Simulation summary

r2SCAN + spin-orbit coupling gives Cs8As2Te [Immm, #71] a r2SCAN+SOC band gap of 0.69 eV.